Q: What does HSE06 give for an I-for-P substitution (IP) in indium phosphide?
A: The nearest-neighbour I–In distance, charge state +2 is 2.95 Å and the displacement of I from the lattice site in charge state +2 is 0.03 Å.